First-principles data

compound & space group & theory & result \\
\hline
Pd8Zn2Bi & C2/m & r2SCAN & formation energy -0.33 eV/atom \\
AlIn2Mg & P4mm & r2SCAN & states at the Fermi level 0.40 per eV per atom \\